First-principles data

1. Sn-doped HfO2 (isolated dopant, Δμ(O) = −3 eV): HSE thermal ionization energy of the first trapped electron 0.812 eV, optical trap energy of the first electron 2.05 eV, binding energy 0.000 eV
2. complex of a 4-fold coordinated vacancy with neighboring Ti and Mg atoms in Y2O3 for Δμ(O) = −2 eV: HSE thermal ionization energy of the first trapped electron 2.21 eV, U (correlation energy) 0.495 eV, binding energy 2.01 eV
3. vacant triply coordinated oxygen site next to a single Sc atom in ZrO2 with Δμ(O) set to −3.5 eV: VASP (HSE06 single points, Freysoldt) thermal ionization energy of the first trapped electron 1.35 eV, optical trap energy of the first electron 2.37 eV, U (correlation energy) 0.598 eV, binding energy 0.784 eV